{"compound": "Ca2Pd9Sb4", "space_group": "P-3m1", "method": "r2SCAN", "a-axis length [Å]": 4.507, "lattice parameter c [Å]": 16.29}
{"compound": "Sc4Zr", "space_group": "I4/m", "system": "(110) surface, 10.1 Å film", "method": "HSE06", "calculated band-gap energy [eV]": 0.00}
{"compound": "Pt2Au2Cu3", "space_group": "P-1", "system": "(100) surface, 8.1 Å film", "method": "HSE06", "calculated band-gap energy [eV]": 0.00}
{"compound": "YbIn3 intermetallic", "system": "thin (111)-oriented layer, t ≈ 8 Å, outermost In atoms replaced with Sn", "method": "PBEsol", "remark": "4f levels left out", "calculated band-gap energy [eV]": 0.00}
{"compound": "Ba2Pt4AsP", "space_group": "F222", "method": "r²SCAN+D3(BJ)", "V/N [Å3/atom]": 26.6}
{"compound": "scandium copper telluride Sc4CuTe", "space_group": "P21/m, #11", "system": "P_{Te} defect, x_P = 25%", "method": "HSE06", "density of electronic states g(E) within roughly 0.4 eV on either side of the Fermi level [states/eV per atom]": 0.682}
{"compound": "SrMgGe3", "space_group": "Cmcm", "system": "(001) surface, 8.1 Å film", "method": "optB88-vdW", "density of electronic states g(E) within roughly 0.2 eV on either side of the Fermi level [states/eV per atom]": 0.435}
{"compound": "HfSn3S6Se2", "space_group": "P3m1", "system": "neutral S vacancy (site 2 of 6), 36-atom cell, from the pure elements", "method": "r²SCAN+D3(BJ)", "ΔEf [eV]": 1.86}